First-principles data

* Ga3InAs2Sb2 (R3m): r2SCAN a-axis length 4.248 angstrom, unit-cell edge length c 41.89 angstrom, mass density 5.459 g/cc, mean nearest-neighbour (NN) spacing 2.551 angstrom, minimum first-shell distance around As 2.453 angstrom, longest As–neighbour distance in the first coordination sphere 2.557 angstrom
* GeH3Cl (Cmc21), at 1.5 GPa: HSE06+D3 a-axis length 6.805 angstrom, unit-cell parameter b 5.323 angstrom, unit-cell edge length c 8.043 angstrom, mass density 2.533 g/cc, mean nearest-neighbour (NN) spacing 1.649 angstrom, minimum first-shell distance around H 1.510 angstrom
* Na2PbI4 (Cmmm), -2.4% biaxial strain in the (001) plane: r2SCAN a-axis length 8.920 angstrom, unit-cell parameter b 12.72 angstrom, unit-cell edge length c 4.669 angstrom, mass density 4.769 g/cc, mean nearest-neighbour (NN) spacing 3.200 angstrom, minimum first-shell distance around Na 3.180 angstrom
* BeZnS2 (P-4m2), at 6 GPa: PBEsol a-axis length 3.510 angstrom, unit-cell edge length c 5.059 angstrom, mass density 3.691 g/cc, mean nearest-neighbour (NN) spacing 2.123 angstrom, minimum first-shell distance around Zn 2.253 angstrom, longest Zn–neighbour distance in the first coordination sphere 2.253 angstrom
* Au3Ni (P4/mmm), -3% (001) biaxial strain: r2SCAN a-axis length 2.837 angstrom, unit-cell edge length c 7.771 angstrom, mass density 17.25 g/cc, mean nearest-neighbour (NN) spacing 2.691 angstrom, minimum first-shell distance around Au 2.643 angstrom, longest Au–neighbour distance in the first coordination sphere 2.951 angstrom
* LuYO3 (Pnma): r2SCAN a-axis length 5.854 angstrom, unit-cell parameter b 8.254 angstrom, unit-cell edge length c 5.576 angstrom, mass density 7.689 g/cc, mean nearest-neighbour (NN) spacing 2.193 angstrom, minimum first-shell distance around Y 2.228 angstrom
* Al3NP2 (P6_3mc), under 7.5 GPa: HSE06 a-axis length 3.525 angstrom, unit-cell edge length c 17.58 angstrom, mass density 2.755 g/cc, mean nearest-neighbour (NN) spacing 2.086 angstrom, minimum first-shell distance around Al 1.859 angstrom, longest Al–neighbour distance in the first coordination sphere 2.311 angstrom
* AuPtZr4 (P4/mmm): r2SCAN a-axis length 3.345 angstrom, unit-cell edge length c 11.03 angstrom, mass density 10.19 g/cc, mean nearest-neighbour (NN) spacing 2.936 angstrom, average distance from Au to its 12 nearest neighbors 3.105 angstrom
* indium orthotantalate (Cmmm): r2SCAN a-axis length 6.765 angstrom, unit-cell parameter b 6.990 angstrom, unit-cell edge length c 3.151 angstrom, mass density 8.019 g/cc, mean nearest-neighbour (NN) spacing 2.008 angstrom, minimum first-shell distance around Ta 1.959 angstrom
* In5Sn (Cmmm): r2SCAN a-axis length 4.798 angstrom, unit-cell parameter b 13.44 angstrom, unit-cell edge length c 4.930 angstrom, mass density 7.239 g/cc, mean nearest-neighbour (NN) spacing 3.277 angstrom
* KRbS5 (Cm), under 3 GPa: r2SCAN a-axis length 8.319 angstrom, unit-cell parameter b 8.457 angstrom, unit-cell edge length c 6.297 angstrom, mass density 2.656 g/cc, mean nearest-neighbour (NN) spacing 2.352 angstrom, minimum first-shell distance around Rb 3.190 angstrom
* iodine(III) fluoride (Cmc2_1), under 4 GPa: rVV10 a-axis length 5.131 angstrom, unit-cell parameter b 7.095 angstrom, unit-cell edge length c 6.663 angstrom, mass density 5.035 g/cc, mean nearest-neighbour (NN) spacing 2.010 angstrom, minimum first-shell distance around F 1.939 angstrom
* CdSe (R3m), -2% uniaxial strain along [1-100]: HSE06 a-axis length 4.293 angstrom, unit-cell edge length c 53.40 angstrom, mass density 5.514 g/cc, mean nearest-neighbour (NN) spacing 2.649 angstrom, minimum first-shell distance around Se 2.648 angstrom, longest Se–neighbour distance in the first coordination sphere 2.662 angstrom [experimental value: unstrained CdSe (wurtzite, P63mc): density = 5.63 g/cm³]
* Sb4Se4BrCl3 (P3m1), -3.6% [1-100] uniaxial strain: r2SCAN+D3(BJ) a-axis length 7.816 angstrom, unit-cell edge length c 6.292 angstrom, mass density 4.804 g/cc
* W3MoN4 (P-6m2): r2SCAN a-axis length 5.710 angstrom, unit-cell edge length c 2.881 angstrom, mass density 14.37 g/cc, mean nearest-neighbour (NN) spacing 2.179 angstrom
* Zn2Cd3Te5 (I-4m2): r2SCAN a-axis length 4.496 angstrom, unit-cell edge length c 32.13 angstrom, mass density 5.657 g/cc, mean nearest-neighbour (NN) spacing 2.735 angstrom